cubic CaF2: theory against experiment

Density. Calculations give 3.248 g/cm³ with PBEsol, 3.093 g/cm³ with PBE, 3.26 g/cm³ with r2SCAN+rVV10, 3.18 g/cm³ with PBE0, 3.433 g/cm³ with LDA, 3.17 g/cm³ with HSE06, 3.26 g/cm³ with r2SCAN0 and 3.22 g/cm³ with r2SCAN. Measurements give 3.19 g/cm³ (single crystal), 3.2 g/cm³ (fluorite), 3.1 g/cm³ (fluorite, specific gravity of mineral) and 3.18 g/cm³ (CaF2 type).

C66. Calculations give 32.4 GPa with HSE06, 32.1 GPa with rev-vdW-DF2, 28.7 GPa with PBE, 32.9 GPa with PBEsol, 36.1 GPa with HSEsol, 35.4 GPa with r2SCAN, 31.8 GPa with B3LYP, 22.8 GPa with RPBE, 36 GPa with r2SCANh, 38.8 GPa with LDA, 32.7 GPa with PBE0, 32.1 GPa with rVV10, 32.1 GPa with vdW-DF-cx and 28.2 GPa with revPBE+D3. In the lab it is 33.8 GPa (fluorite, single crystal).

Cohesive energy. Calculations give 5.44 eV/atom with diffusion Monte Carlo on cohesion (with LDA's fixed nodes), 5.33 eV/atom with PBE, 5.53 eV/atom with r2SCAN, 5.2 eV/atom with RPA, on the r2SCAN structure, 5.41 eV/atom with diffusion Monte Carlo, on the r2SCAN structure, 5.448 eV/atom with AFQMC, 5.45 eV/atom with AFQMC, on the r2SCAN structure, 5.45 eV/atom with AFQMC on cohesion (with the RPA's size correction), 5.2 eV/atom with the RPA on formation and cohesion (on r2SCAN's orbitals) and 5.62 eV/atom with r2SCAN+rVV10. Measurements give 1549 kJ/mol, or 5.351 eV per atom (atomization energy of the solid, per formula unit).